Calculated properties

Fe4PdF15 (C2) | r2SCAN+U | volume per atom: 12.6 Å^3/atom